Computed values

We ran G₀W₀@r²SCAN, with spin-orbit coupling where it matters, averaged at 300 K, over all directions on KMgBi (P4/nmm) (start: r²SCAN, carriers: electrons) and found that its mean electron mass by G0W0 is 0.08 mₑ.